the transition state for diffusion of N into the Ru(10-10) surface (the most weakly bound atom of an adsorbed layer of 4.3 N atoms/nm² (3 per cell), with the others left on the surface, between its most stable site on the surface and that up to 2.15 Å deep) was studied in rev-vdW-DF2, where its N height above the topmost atoms of the clean surface equals -0.44 Å, its N–Ru nearest-neighbour distance equals 1.82 Å, its distance from N to its nearest N neighbor in the adlayer equals 3.14 Å and its AIM atomic charge q_N equals -0.91 e.
Within r²SCAN, a Σ9 (221)[1-10] symmetric tilt grain boundary in face-centred cubic Cu with Sb replacing Cu at the boundary (0 K tensile test normal to the grain boundary with no lateral cell relaxation, one Sb atom for every 0.39 nm² of boundary, 80-site bicrystal model measuring 5.1 Å in its narrowest direction with a boundary every 12 Å, original gauge length for strain taken as the clean bicrystal's length) is found to have a most-stretched Cu–Cu bond length at peak stress of 3.69 Å, a radius of the largest void at peak stress, measured to the nearest nucleus of 2.2 Å and a maximum lateral displacement between neighbouring atoms at peak stress of 0.4 Å.
Within HSE06 on r²SCAN geometries, an H atom (neighbours Zn at 1.58 Å (which has 3 O), Zn at 1.78 Å (4 O); nearest O at 2.64 and 2.94 Å) at an O vacancy holding one H (charge +1; as H on metal; the missing O was bonded to 1 Ga and 2 Zn; nearest metals Zn at 1.6 Å, Zn at 1.9 Å, Ga at 2.8 Å, Ga at 3.2 Å and Ga at 3.4 Å) in gallium zinc oxide (amorphous, 1 Ga per 1 Zn) (remark: such values missed their lab check, which had only other elements; a learned potential made the glass; includes a lasting rearrangement of the glass) is found to have a ²H quadrupole coupling constant C_Q of 0.061 MHz and a quadrupole asymmetry parameter η of 0.55.
A Si atom (in I2Si; bonded to 2 I, and to 2 O of the surface) of the adsorbed product of the step O-H* + O-SiI3* → (O)2SiI2* + HI (earlier: SiI4 binds at O-H and loses I as HI) on amorphous SiO2 with a surface OH density of 4.1 nm⁻² (surface concentration Γ = 0.69 nm⁻²) was studied in HSE06 ΔSCF on r²SCAN+rVV10 geometries (remark: not checked against measurements; one small patch, and a learned potential made the glass; the surface is metastable, as it has a lower form; the product may have lower forms), where its Si 2p3/2 binding energy shift relative to Si bonded to 4 I in gas-phase SiI4 equals 0.05 eV.
The reaction O-H* + InMe3 → O-InMe2* + CH4 (first ligand exchange) on amorphous HfO2 surface with 6.7 OH groups per square nanometer (lateral cell size 1.19 nm²) was studied in HSE06-D3(BJ)//r²SCAN+rVV10 (remark: r2SCAN+rVV10 missed its lab check on barriers; one patch of a glass that a learned potential made), where its E_act (adsorbed reactants → TS) equals 0.51 eV, its transition-state energy relative to the separated reactants equals -0.74 eV and its Ea,rev (from adsorbed products) equals 1.57 eV.
a Ga dangling bond (backed by two As and one O) with added O near the interface of Al2O3 on cation-terminated In0.5Ga0.5As(001) (0.4 Å into the In0.5Ga0.5As from interface 1, the upper cation-terminated (001) face of In0.5Ga0.5As against Al2O3) was studied in HSE (remark: one site in one model; the passivant also bonds to other atoms), where its total spin magnetisation in charge state -1 equals 0.00 μB, its O–Al bond length, the shortest bond of the O atom, in charge state -1 equals 1.746 Å and its intrinsic atomic orbital (IAO) partial charge of O in charge state -1 equals -0.88 e.
An N atom (bonded to 4 Ta at 2.02 to 2.15 Å; 2.7 Å from the defect's centre; 0.4 Å into the electrode from the electrode's outer plane) at interstitial N (1.6 Å into the amorphous HfO2 from the electrode's outer plane) in a stack of TaN(001)/a-HfO2/TaN(001) MIM structure with 4.8 added oxygen atoms per nm² was studied in PBEsol ΔSCF on r²SCAN geometries (remark: atoms' shifts narrowly missed their lab check; one small model of the interface; the stack has a lower, rebuilt form; includes a wider rearrangement of the stack), where its defect-induced shift in the N 1s binding energy of the same atom equals -1.03 eV, its initial-state part of the defect-induced N 1s BE shift (same atom, with vs. without the defect) equals -1.24 eV and its contribution of final-state screening to the nitrogen 1s XPS shift compared with the same atom without the defect equals 0.21 eV.
Within r²SCAN with semicore states, a Ga atom (bonded to 4 O at 1.81 to 1.88 Å) (the higher in coupling of 2 such) in amorphous Ga-Zn oxide (Ga:Zn = 1:2) (defect-free, quenched sample 6) (remark: such values missed their lab check; a learned potential made the glass) is found to have a NQCC C_Q for Ga-71 of 16.0 MHz.
The reaction O(surface) + H2S(g) → S(surface) + H2O(g) on initially bare rutile SnO2(110), after replacing 7.0 O per nm² by S (A = 1.29 nm² per surface cell) was studied in rev-vdW-DF2//r²SCAN+rVV10 (remark: not checked against measurements; sensitive to the slab's thickness), where its avg. reaction energy, zero to current coverage equals -0.44 eV and its average reaction energy from 4.7 per nm² to this coverage equals -0.21 eV.
Within HSE06 ΔSCF on r²SCAN+rVV10 geometries, an Al atom (in CH2Al; bonded to C, and to 3 O of the surface) of the adsorbed product of the step O-AlMe2* → O-Al(CH2)* + CH4 (earlier: AlMe3 monomer binds at O-H and loses Me as CH4) on hydroxylated α-Al2O3(0001) surface with 15.3 bridging OH groups per nm² (surface concentration Γ = 0.73 nm⁻²) (remark: its lab check passed, but had no case like this; its calibration, in a metal, may not carry over; the product may have lower forms) is found to have an Al 2p3/2 core-level binding energy (CLBE, from the surface's pre-adsorption vacuum level, aligned to one measured peak) of 76.60 eV.
Within r²SCAN on r²SCAN+rVV10 geometries, an N atom (bonded to 2 C and Sn; one of 2 alike) of intact adsorbed Sn(NMe2)4 on (-111)-oriented monoclinic ZrO2 after surface hydroxylation (4.5 × 10¹⁴ OH/cm² in bridging sites) (surface concentration Γ = 0.75 nm⁻²) (remark: a bond of the surface opens) is found to have a Q_Bader of N (ground state) of -1.28 e, a Bader atomic charge q(N) in the core-hole final state, hole charge counted of -1.19 e, a change in adsorbate Bader electron population from the ground state to the core-hole state (overestimates electron transfer) of 0.14 and a range (max − min) of N 1s shifts over like atoms in the initial-state approximation of 0.31 eV.
Within r²SCAN ΔSCF on r²SCAN+rVV10 geometries, a C atom (bonded to H and 2 C; one of 3 alike) of intact adsorbed pyridine on fluorinated wurtzite ZnO(10-10), with 11.9 F per nm² (coverage 0.75 per nm²) (remark: its lab check passed, but had no case like this; the surface is metastable, as it has a lower form; a bond of the surface opens) is found to have a C 1s core-level binding energy (CLBE, from the surface's pre-adsorption vacuum level, aligned to one measured peak) of 291.76 eV.
The etch step (*C)2(*CH)CH + HCl(g) → (*C)2(*CH)CCl + H2(g) (HCl replacing H) on H-terminated diamond(100)-(2×1), one H per dimer atom (1.01 nm² slab model) was studied in HSE06-D3(BJ)//r²SCAN+rVV10 with a CCSD(T) cluster correction (remark: r2SCAN+rVV10 missed its lab check on barriers), where its E_act (adsorbed reactants → TS) equals 3.86 eV, its transition-state energy relative to the separated reactants equals 3.72 eV, its reverse barrier height measured from the adsorbed product state equals 3.15 eV and its overall activation energy (maximum energy rise from any state to any later state, desorption included) equals 3.86 eV.
Within r²SCAN+rVV10, the etch step *Ga + *OH + HCl(g) → *Ga-Cl + H2O(g) (HCl turning OH into H2O) on GaAs(110) with one OH on each top Ga and one H on each top As (A = 1.35 nm² per surface cell) (remark: not checked against measurements; the surface is metastable, as it has a lower form) is found to have a reaction energy at infinite separation of both reactants and products of -0.80 eV, a reaction energy from the separated reactants to the adsorbed products, before desorption of -1.34 eV and a desorption energy of the product molecule of 0.54 eV.
Within r²SCAN on HSE06 geometries, Ni on Si's site in Si2N2O [Cmc21] (charge +1, spin 5/2, about C1 symmetry, nucleus: Si with 1 O at 1.61 Å and 3 N at 1.71 to 1.75 Å, 3.04 Å from the atom with the most spin, mean of 2 alike) (remark: the isotropic part lacks core polarization) is found to have an isotropic part of the ²⁹Si hyperfine tensor of 4.45 MHz and an anisotropic ²⁹Si hyperfine constant b (A∥ = a + 2b) of -0.28 MHz.
Within B3LYP-D4/C-PCM, the third intermediate in the aqueous cleavage of the Si-N bond of SiF3-NHSiH3 (a cluster model of silicon nitride) by F⁻ (4 further explicit waters, etchant at 1 mol/L, associative path; at this point: adduct) is found to have a silicon–nitrogen separation along the bond to the leaving group of 1.988 Å, a length of the new Si-O bond of 1.743 Å and an angle subtended at the central atom by the added group and the leaving group of 90 deg.
gallium vacancy near the heterointerface of pseudomorphic Al0.25Ga0.75N grown on GaN(0001) (6.2 Å into the GaN from interface 1 (Ga-face (0001) GaN against Al0.25Ga0.75N), site bonded to 4 N) was studied in TASK (remark: one site in one model; a metastable level in HSE06; the defect moves or rebonds away from this site; the same calculation in HSE06 missed its lab check), where its thermodynamic charge-state transition energy (+3/+2) from the valence band top of GaN equals 0.42 eV.
sodium- and yttrium-codoped wurtzite ZnO, with 16.7% and 16.7% of cation sites occupied, respectively (σ = 0, Zn32Na8Y8O48 SQS (one configuration), lowest path found for P reversal of 48 f.u., no constraint on the path) was studied in HSE06 on r²SCAN+rVV10 geometries (remark: not checked against measurements), where its activation barrier for ferroelectric switching equals 20.7 meV per formula unit.
O_Sb at the Sb core of the 90° Shockley partial dislocation in gallium antimonide [F-43m, cubic] (Burgers vector 1/6⟨112⟩, line along ⟨110⟩, glide plane (111), core structure: glide set, with the double-period reconstruction, one defect per 17.3 Å of line) was studied in r²SCAN (remark: this method missed its lab check in Si; includes the potential of a charged line, which depends on the cell), where its binding energy to the dislocation in charge state -1 (positive = attractive) equals 1.87 eV.
The reaction Mg(dmae)2* + 2 H* (on O) → Mg vacancy holding 2 H + Mg(dmae)2(g) (dmae = 2-dimethylaminoethoxide) at a top Mg atom (originally bonded to 5 O) on clean MgO(100) (A = 1.41 nm² per surface cell) was studied in r²SCAN+rVV10 (remark: not checked against measurements; a state may be metastable; crowded by its periodic images), where its desorption energy (E_des) of the etch product equals 3.57 eV.
a single Mo-for-Si substitution in the surface plane of TiSi(210) with mixed Si/Ti termination (lattice parameters b < c < a) was studied in RPBE on rescaled rev-vdW-DF2 geometries (remark: the same calculation in rev-vdW-DF2 missed its lab check on pure metals), where its energy to replace one silicon atom with molybdenum using the elemental solids as reservoirs equals 2.74 eV and its impurity segregation energy, E(this site) − E(same site type 5.0 Å deep) equals 0.02 eV.
Within transition-state theory on HSE06-D3(BJ)//r²SCAN+rVV10 with a CCSD(T) cluster correction, the reaction N-SiH(NH2)(NMe2)* + NH3 → N-SiH(NH2)2* + HNMe2 (co-reactant's ligand exchange; following N-H* + SiH(NMe2)3 → N-SiH(NMe2)2* + HNMe2 and then N-SiH(NMe2)2* + NH3 → N-SiH(NH2)(NMe2)* + HNMe2; the grafted Si is bonded to one NH of the surface) on β-Si3N4(0001) terminated with 6.0 NH2 and 6.0 NH groups per nm² (lateral cell size 1.50 nm²) (remark: r2SCAN+rVV10 missed its lab check on barriers) is found to have a log10(kf/s⁻¹) at 300 °C starting from the adsorbed pre-reaction complex of -2.0 and a log10(kf/s⁻¹) at 400 °C starting from the adsorbed pre-reaction complex of -0.1.
subsurface P interstitial at the Si-terminated TaSi2(10-12) surface (P: 1.0 at./nm², strongest-binding site 2.15–4.3 Å deep) was studied in BEEF-vdW on rescaled rev-vdW-DF2 geometries (remark: the same calculation in rev-vdW-DF2 missed its lab check on pure metals; metastable, as a structure with a displaced host atom lies over 1 eV lower), where its P absorption energy E_abs referenced to gas-phase PH3 − 3/2 H2 (negative values are exothermic) equals 3.80 eV and its energy with respect to surface-adsorbed P equals 5.18 eV.
The band of the bend of OH bonded to Mo (mixed with the torsion of OH bonded to Mo; one mode per cell) at the reacting site after the step O-MoO2Cl* + H2O → O-MoO2(OH)* + HCl (earlier: MoO2Cl2 binds at O-H and loses Cl as HCl) on amorphous InGaZnO4 surface with 6.9 OH groups per nm² (A_cell = 1.2 nm²) was studied in r²SCAN+rVV10 (remark: one small patch, and a learned potential made the glass; the product may have lower forms), where its weight of the assigned motion in the band equals 54 %.
Ge(110) bearing one H per top Ge atom, following adsorption of 4.4 HCl per nm² (A = 1.36 nm² per surface cell) was studied in HSE06//r²SCAN+rVV10 (remark: a rebuilt layer, which a real surface needn't reach; r2SCAN+rVV10 missed its lab check on level shifts), where its vacuum level shift relative to the unmodified surface, referenced to the electrostatic potential deep in the slab equals 1.02 eV.
Within rev-vdW-DF2, an ordered monolayer of the carboxylic acid C7H6O2 (R-COOH → RCOO* + H*, R = phenyl, H* on a surface anion) on uncovered β-Ga2O3 (010) surface (packing density 2.91 molecules/nm², 2 per supercell) (remark: this kind of calculation missed its lab check; such tilts were far too large) is found to have an average angle between the molecular tails and the surface normal of 15.5 deg.
Ge on Ga's site next to interstitial N in wurtzite GaN [P63mc] (charge +1, spin 1/2, about C1 symmetry, nucleus: Ge with 4 N at 1.80 to 1.88 Å, part of the defect, 2.66 Å from the atom with the most spin) was studied in r²SCAN on HSE06 geometries (remark: the isotropic part lacks core polarization), where its ⁷³Ge isotropic HF parameter a equals -22.8 MHz and its b(⁷³Ge) (hyperfine tensor with A∥ = a + 2b) equals -2.61 MHz.
Mn diffusion via vacancies in TiTaN2 [I41/amd, tetragonal] (ordered alloy, substitutional on the N site, paired with a N vacancy) was studied in optB86b-vdW on r²SCAN geometries (remark: not checked against measurements; a lower path may be missing; activation energies built on it missed their lab check), where its 3D migration barrier equals 2.02 eV and its peak energy of the highest impurity–vacancy exchange step, measured from the most strongly bound impurity–vacancy pair equals 1.04 eV.
Within ωB97M-V/C-PCM//B3LYP-D4, the breaking of the Al-N bond in a cluster model of AlN, AlCl2(H2O)-NHAl(OH)2(H2O), on reaction with H3PO4 in the aqueous phase (3 extra explicit H2O, [etchant] = 1 M, incoming ligand coordinates to the metal first) (remark: this method missed its lab check; the change with temperature is unreliable; the metal has fewer neighbors than in many solids, so may react far more easily than its film; the metal may hold too few waters; ωB97M-V's barriers on metals are below measured ones; forms with a further bridge, which can be much lower, were left out) is found to have a base-10 logarithm of the per-bond Eyring rate in s⁻¹ at 80 °C and an etchant concentration of 1 mol L⁻¹ of 3.3 and a base-10 logarithm of the per-bond Eyring rate in s⁻¹ at 160 °C and an etchant concentration of 1 mol L⁻¹ of 5.2.
The recoil ejection of Al(NH2) from the surface of AlN(0001) with every top Al capped, three quarters by NH2 and one quarter by NH3 (surface-normal impulse toward the vacuum on all of Al(NH2), linked to the slab by 3 Al–N bonds, its Al located 2.42 Å below the uppermost atom, 1.00 nm² cell at 0 K) was studied in r²SCAN molecular dynamics (remark: not checked against measurements; may be off, as the trajectory didn't conserve energy well; the threshold for a recoil of one of its atoms alone could be quite different), where its recoil ejection threshold for Al leaving as Al(NH2)2 equals 13.6 eV.
Within PW6B95-D3(BJ)//ωB97X-D3(BJ), the gas-phase protolysis Co(EtCp)2 + HI → Co(EtCp)I + EtCpH (EtCpH: 1-ethylcyclopentadiene) (remark: the same calculation in ωB97M-V missed its lab check on activation energies) is found to have a transition-state enthalpy at 298 K relative to the separated reactants, doublet path, step 1 of 2 of 37.9 kJ mol⁻¹.
Within r²SCAN on HSE06 geometries, substitutional Co on the Ti site in rutile titanium dioxide [P42/mnm, tetragonal] (charge +1, spin 1, about C1 symmetry, nucleus: Co with 6 O at 1.81 to 1.92 Å, part of the defect, 1.81 Å from the atom with the most spin) (remark: not checked against measurements; this charge is never the stable one) is found to have an e²Qq/h (⁵⁹Co) of -70.3 MHz.